Zn₀.₈₇₅Cr₀.₁₂₅O (P6₃mc, no. 186), random solid solution | r²SCAN | average volume per atom: 11.8 Å³/atom
La₃AgSiS₇ (P6₃, no. 173), silicon antisite on the sulfur site (Si_S), site 6c at 0.09 0.26 0.52 | r²SCAN with HSE06 band edges (remark: further charges may be stable) | number of unpaired electrons per defect of charge +3: 1 | number of unpaired electrons per defect of charge +2: 0.00 | number of unpaired electrons per defect of charge 0: 0.00 | number of unpaired electrons per defect of charge -1: 1 | number of unpaired electrons per defect of charge -2: 0.00
magnesium orthotellurate (R3, no. 146), hydrogen at an interstitial site (Hᵢ) | r²SCAN with HSE06 band edges | (+1/0) level relative to the valence band maximum: 4.16 eV | (+1/0) level's depth below the conduction band minimum: 0.88 eV | (0/-1) level relative to the valence band maximum: 4.24 eV | (0/-1) level's depth below the conduction band minimum: 0.80 eV
barium silver vanadium sulfide (BaAg₂VS₄) (I222, no. 23), (011) slab, half a plane of Ba termination above S | r²SCAN | perpendicular relaxation of the outermost barium atoms away from the slab's central plane: -0.45 Å
potassium hexaiodotellurate (P2₁/c, no. 14), hydrogen at an interstitial site (Hᵢ) | DD-RSH-CAM | (+1/0) level relative to the valence band maximum: 1.56 eV | (+1/0) level's depth below the conduction band minimum: 1.13 eV | (0/-1) level relative to the valence band maximum: 1.83 eV | (0/-1) level's depth below the conduction band minimum: 0.86 eV
Bi2Mg4O9 (P-3c1), Sn on Bi's site | r²SCAN with HSE06 band edges (remark: further charges may be stable) | zero-phonon line for electron capture in charge state 0: 1.60 eV | relaxation energy E_rel (electron capture, initial charge 0): 0.77 eV | mean phonon energy Eph for capture of an electron by the 0 charge state: 52 meV | S (Huang–Rhys, lower bound) for e⁻ capture at q = 0: 14.9 | classical barrier for electron capture by multiphonon emission at a center of charge 0: 0.23 eV | PL band maximum ħω_max for radiative capture of a CBM electron in charge state 0: 0.84 eV
Bi₂AsS₂ (C2/m, no. 12), excess electron self-trapped as a small polaron | r²SCAN+rVV10 (remark: no self-trapped carrier was found) | self-trapping energy: 0.00 eV
YbCuW2O8 (P2/c), (010) surface, ending in 4 O over Yb | r²SCAN | mean of the two principal surface stresses (tension positive): 1.0 N/m
hafnium niobium carbide (Hf₅NbC₆) (C2/m, no. 12), (101̄) slab, Hf₅NbC₆ termination above Hf₅NbC₆ | r²SCAN | mean of the two principal surface stresses (tension positive): 3.2 N/m
Cu₀.₃₃₃Ag₂.₆₆₇PSe₄ (Pmn2₁, no. 31), random solid solution | r²SCAN | alloy formation energy relative to the end members: 5.0 meV/atom | solid-solution interaction parameter W: 0.135 eV per shared site | density: 5.66 g/cm^3 | excess volume relative to Vegard's law: 0.5 %
3C-gallium phosphide, sulfur-on-phosphorus substitution (S_P), in the growth that favours it most | r²SCAN with HSE06 band edges | midgap formation energy: 0.55 eV
BeAl₂SiN₄ (I4̄2m, no. 121), silicon vacancy (V_Si) | r²SCAN with HSE06 band edges | (+4/+3) level relative to the valence band maximum: 0.99 eV | (+4/+3) level's depth below the conduction band minimum: 3.70 eV | (+3/+2) level relative to the valence band maximum: 1.19 eV | (+3/+2) level's depth below the conduction band minimum: 3.50 eV | (-1/-2) level relative to the valence band maximum: 3.34 eV | (-1/-2) level's depth below the conduction band minimum: 1.35 eV